C2As2F12N2Te4 (P21/c), at 8 GPa by HSE06+D3(BJ) (remark: doubtful: the cell isn't fully relaxed) -> volume 14.4 Å³/atom
V3Co (Pm-3n), +1% uniaxial strain along [110] by PBEsol -> volume 12.1 Å³/atom
orthorhombic YFeGe2 (Cmcm) by PBEsol -> volume 17.4 Å³/atom
triclinic W2Rh2CoAl5 (P1), P1 ordered phase by PBEsol -> volume 13.7 Å³/atom